compound, symmetry, theory, result
Na3RhSi (sodium rhodium silicide), P-6m2, r2SCAN, formation energy from the elements -0.2 eV/atom
K4Ba5W7O28 (potassium barium tungsten oxide), P-4, r2SCAN, magnetic moment per atom 0.0 μ_B/atom
ordered GaSb0.2P0.8, Imm2, HSE06, computed min. direct gap 1.39 eV; calculated density 4.51 g/cm³; energy above the convex hull of competing phases 40 meV atom⁻¹
CuNi2O4 (copper nickel oxide), P2/m, r2SCAN, volume 10 Å³ per atom